Simulation summary

We ran DFT-r2SCAN on AlGa3Sb4O16 [C2, no. 5] and found that its mean interatomic distance between gallium and its 6 nearest neighbouring atoms is 1.996 Å and its mean interatomic distance between aluminum and its 6 nearest neighbouring atoms is 1.938 Å. When Al3Ga5P4As4 [P-1, no. 2] is calculated with DFT-PBEsol, the mean interatomic distance between gallium and its 6 nearest neighbouring atoms is 2.609 Å.